Computed values

Crystal; Symmetry; System; Method; Work function Φ [eV]; experiment
Au2AgSn; Cmcm; (001) slab, 4.9 Å film; DFT (PBEsol); 4.61; -
ordered W0.5Mo0.5N; Imm2; (100) slab, 5.7 Å film; r2SCAN meta-GGA; 4.53; -
ZrSiC2; R3m; (11-20) slab, 5.0 Å film; DFT (PBEsol); 3.30; -
HfN; P63/mmc; (10-10) slab, 10.9 Å film; MS2; 3.82; HfN (Fm-3m): work function = 3.7 eV